{"compound": "Mg diffusion along the coincidence interface of Cu(111) with Ru(0001)", "system": "matched at 13:12 surface cells, rotated by 16.1°, Ru strained by -2.7% and -2.7%", "method": "RPBE", "remark": "the same calculation in r2SCAN missed its lab check; an idealized interface", "migration barrier of the pair of substitutional Mg and a vacancy on Cu sites (along [-101]) [eV]": 0.69, "migration barrier of the pair of substitutional Mg and a vacancy on Cu sites (along [1-21]) [eV]": 0.69}